Calculated properties

When the point defect Fe_Si (site 2 of 4) in Sn4Si4C5Ge3 (P1, #1) (1 in every 8 substituted) is calculated with HSE06, the density of states N(E) averaged over approximately E_F ± 0.4 eV is 0.075 states/eV per atom, the spin polarisation of the electronic states near the Fermi level is 50.59 % and the largest on-site spin moment is 2.629 μ_B.
When the point defect As_Si in HfRh4Zn2Si (P4/mmm, #123) (1 in every 4 substituted) is calculated with r²SCAN, the density of states N(E) averaged over approximately E_F ± 0.4 eV is 0.255 states/eV per atom.
When W2TiMoS8 (Pmm2, #25) is calculated with LDA, the density of states N(E) averaged over approximately E_F ± 0.4 eV is 0.295 states/eV per atom.
We ran GGA-PBEsol on SrLa5Au6 (Cmmm, #65) and found that its density of states N(E) averaged over approximately E_F ± 0.4 eV is 0.856 states/eV per atom, its polycrystalline shear modulus in the Voigt-Reuss-Hill approximation is 20.32 GPa, its Hill-averaged Young's modulus is 55.51 GPa, its isotropic Poisson ratio (VRH) is 0.366, its polycrystalline longitudinal sound velocity is 3.027 km/s and its isotropic aggregate V_S is 1.391 km/s.